Calculated properties

| crystal | space group | functional | result |
|---|---|---|---|
| tetragonal BaSr₂Fe₂O₆ | I4/mmm | r²SCAN+U | energy above the convex hull 29 meV/atom; calculated density 5.40 g/cm³ |
| Ca8Mg2Pd | C2/m | DFT-r2SCAN | volume-normalized absorption cross section of a small nanosphere in water (400–700 nm) 59 μm²/μm³; volume-normalized absorption cross section of a small nanosphere in water (700–1350 nm) 5.4 μm²/μm³ |